Computed values

formula; space group; case; theory; calculated band gap [eV]; measured
Cd2ZnTe3 (cadmium zinc telluride); P3m1; -; revPBE0; 2.4; -
BaAg2P2 (barium silver phosphide); I4/mmm; -; DFT (r2SCAN); 0.0; -
ordered Ga0.5Al0.5BAs2; P1; -; TPSSh; 1.1; -
HfZrMoS6 (hafnium zirconium molybdenum sulfide); P312; -; r2SCAN+D3(BJ); 0.0; -
B2 Ce3 N3 Ni2; I4/mmm; -; HISS; 0.0; -
Ge2 Pb1 Se2 Te2; C2/m; -; hybrid DFT (HSE06); 0.0; -
Be2CuScTe4 (beryllium copper scandium telluride); Ama2; -; hybrid DFT (HSE06); 1.8; -
F2 H2 Sn1; C2/c; under 4 GPa pressure; DD-RSH-CAM; 7.4; -
rutile vanadium(IV) oxide; -; uniaxially strained by +0.75% along [110]; DFT-PBEsol; 0.0; unstrained VO2 (monoclinic M1, P21/c): band gap 0.7 eV (approximate, insulating phase below 68 C)
Br2 Pd1 Te6; P-1; -; rev-vdW-DF2; 0.0; -
FeCo5Au2N2 (iron cobalt gold nitride); I4/mmm; -; DFT (LDA); 0.0; -
ordered Mg0.5Zn0.5Ag; P4/mmm; -; HISS; 0.0; -
ordered Mg0.5Zn0.5S; Pmc21; uniaxially strained by -1.2% along [010]; M05-2X; 6.0; -
PbZnTe2; R3m; -; HSE06+D3; 1.2; -
As2 Ba2 Mg2 O1; I4/mmm; -; SCAN0; 1.8; -
Ge1 Mg2 Te4; I-42m; in the Mg2SiTe4 lattice; RS-DDH; 1.8; -
ZrTa3C2 (zirconium tantalum carbide); C2/m; in the TiTa3C2 lattice; DFT (r2SCAN); 0.0; -
ordered Hf0.5Zr0.5O2; I41/a; -; DFT (r2SCAN); 4.8; -
NaCl (common salt); -; (110) in-plane biaxial strain of +0.75%; DFT (r2SCAN); 6.0; unstrained NaCl (Fm-3m): band gap 8.75 eV
CaYLi2Pb2 intermetallic; P-3m1; in the CaYLi2Sn2 lattice; DFT (LDA); 0.0; -
Bi1 F6 N1 O2; Cmmm; -; PBE0; 6.0; -
LaPt12B6 (lanthanum platinum boride); R-3m; -; hybrid DFT (HSE06); 0.0; -
Ba4Rh2AuZn; P-6m2; -; r2SCAN+rVV10; 0.0; -
Au2CuAlTe4 (gold copper aluminum telluride); Aem2; under 1.5 GPa pressure; DFT-PBEsol; 0.0; -